Simulation summary

Q: What does r2SCAN ΔSCF on r2SCAN+rVV10 geometries give for a surface Mo atom (bonded to 10 Mo, and to N of the adsorbate; 0.1 Å above the adsorbate-free surface's top heavy atom; one of 2 alike) beside intact adsorbed 1,2,4-triazole on bare Mo(110) (coverage 0.89 per nm²) (remark: its lab check passed, but had no case like this)?
A: The core-level Mo 3d5/2 binding energy (from the Fermi level, calibrated to one measured line) is 227.82 eV, the core-level Mo 3d5/2 binding-energy shift (relative to the substrate's own line) is -0.07 eV, the initial-state part of the Mo 3d5/2 shift (relative to the substrate's own line) is 0.07 eV and the final-state (screening) part of the Mo 3d5/2 shift (relative to the substrate's own line) is -0.14 eV.